DFT results

Q: What does r²SCAN+rVV10 give for a surface Ga atom (bonded to 3 As, and to N of the adsorbate; 0.4 Å below the adsorbate-free surface's top heavy atom) beside the adsorbed product of the step N2H4 → NHNH2* + H* (N2H4 dissociates at a bond to H) on clean (110) surface of GaAs (coverage = 0.74/nm2) (remark: the product may have lower forms)?
A: The shortest Ga–As bond is 2.41 Å, the maximum bond distance r_max(Ga–As) is 2.49 Å and the interatomic distance of the Ga-N bond (substrate to adsorbate) is 2.20 Å.

Task: estimate the HSE06 on r²SCAN geometries result for an In atom (bonded to 5 O; 2.84 Å from the defect) at interstitial H (charge -1; as a hydroxyl; nearest metals In at 2.5 Å, In at 2.7 Å, In at 2.8 Å, In at 2.9 Å and In at 2.9 Å) in a-In₂O₃ (remark: such values missed their lab check, which had only other elements; a learned potential made the glass; it may ionize in a larger cell; metals trap two of the electrons, and in HSE06 such forms are almost never as stable as charge +1; includes a lasting rearrangement of the glass).
Answer: nuclear quadrupole interaction constant C_Q(¹¹⁵In) -168 MHz

Q: What does HISS give for Sc on Hf's site near the interface of monoclinic HfO2(001) on amorphous SiO2 (m-HfO₂, 1.1 Å from interface 2, 7×O coordination) (remark: one site in one model; a metastable level in HSE06; involves a charge at which the stack's own anions bond to each other; the same calculation in HSE06 missed its lab check)?
A: The height of the +1/0 charge-state transition level above the valence band maximum of monoclinic HfO₂ is 1.88 eV.

Q: What does DD-PBE0 on HSE06 geometries give for N on O's site next to Zn on Al's site in alpha-Al2O3 (space group R-3c) (charge 0, spin 1, about C1 symmetry) (remark: such values missed their lab check; not corrected for spin contamination)?
A: The D_SS is 42636 MHz and the unsigned ZFS E value (electron spin dipolar term only) is 528 MHz.